According to r²SCAN, the (100) face of Rb2UO4 [I4/mmm] (t_film = 4.3 Å) has an electron affinity (EA) of 1.9 eV.
At the r²SCAN level, the (010) face of ordered CdS0.5Te0.5 [Pmc21] (t_film = 22.5 Å) shows an electron affinity (EA) of 4.4 eV.
At the r2SCAN+D3(BJ) level, a sheet of Ti2Sn3S4Se6 [Cm] (1 layer) (remark: doubtful) shows an electron affinity (EA) of 5.5 eV.
According to PBEsol, the (11-20) face of CdHg3ZnTe5 [R3m] (t_film = 9.1 Å) has an electron affinity (EA) of 4.1 eV.